Within DFT-HSE06, cesium sodium scandium phosphide (Cs$_2$NaScP$_2$) in Ibam is found to have a calculated bandgap energy of 1.92 eV.